DFT results

According to r²SCAN+D3(BJ), B$_7$InP$_8$ in Pmm2, no. 25 (at p = 6 GPa) has an atomic volume of 15 Å³/atom.

According to Tersoff (force field), ordered Si$_{0.5}$Ge$_{0.5}$ in Cm, no. 8 ((001) biaxial strain, ε = -0.8%) has an energy difference ΔE with respect to the unstrained lattice of 1.718 meV/atom and a direction-averaged in-plane stress σ$_{ip}$ (positive for tension) of -1.638 GPa.

According to PBEsol, CuScF4 in R-3m has an electron effective mass m* of 0.59 mₑ.

At the PBEsol level, CoCuIn$_2$Li$_4$ in R3m, no. 160 shows a mean density of states in a window of roughly ±0.2 eV centred on E$_F$ of 0.529 states/eV per atom, a DOS spin polarization near E$_F$ of -15.88 % and a maximum local spin moment of 0.302 μB.